First-principles data

[r2SCAN] Sc4Zn3Ga in R-3m: C_abs/V of a small sphere in water (400–700 nm) = 15 μm²/μm³, C_abs/V of a small sphere in water (700–1350 nm) = 4.5 μm²/μm³
[r2SCAN] YRu2RhB in P4/mmm: C_abs/V of a small sphere in water (400–700 nm) = 11 μm²/μm³, C_abs/V of a small sphere in water (700–1350 nm) = 6.5 μm²/μm³